Simulation summary

With hybrid DFT (HSE06), we obtain for N on P's site next to S on P's site in zinc-blende GaP (space group F-43m) (charge 0, spin 1/2, about Cs symmetry, nucleus: P with 4 Ga at 2.35 to 2.43 Å, 2.43 Å from the atom with the most spin, mean of 2 alike) (remark: this charge is never the stable one; the isotropic part lacks core polarization) a smallest-magnitude principal value of the ³¹P hyperfine tensor of 101 MHz, a median-magnitude eigenvalue of A(³¹P) of 103 MHz and a ³¹P HFC A$_{zz}$ (principal value of largest magnitude) of 135 MHz. Calculations on a P monovacancy next to a H interstitial defect ($\mathrm{V_{P}}$–$\mathrm{H_{i}}$) in cubic indium phosphide (space group No. 216) (charge +1, spin 1/2, about Cs symmetry, nucleus: P with 4 In at 2.56 Å, 6.54 Å from the atom with the most spin) with hybrid DFT (HSE06) (remark: this charge is never the stable one; the isotropic part lacks core polarization) yield a smallest-magnitude principal value of the ³¹P hyperfine tensor of 24.4 MHz, a median-magnitude eigenvalue of A(³¹P) of 24.7 MHz and a ³¹P HFC A$_{zz}$ (principal value of largest magnitude) of 36.9 MHz. Calculations on Ga on Si's site next to P on Si's site in alpha-quartz SiO2 (space group P3221) (charge +1, spin 1/2, about C1 symmetry, nucleus: P with 4 O at 1.50 to 1.54 Å, part of the defect, 4.32 Å from the atom with the most spin) with hybrid DFT (HSE06) (remark: HSE06, which gave the structure, may spread the hole too far; the isotropic part lacks core polarization) yield a smallest-magnitude principal value of the ³¹P hyperfine tensor of -1.10 MHz, a median-magnitude eigenvalue of A(³¹P) of -1.89 MHz and a ³¹P HFC A$_{zz}$ (principal value of largest magnitude) of -1.94 MHz.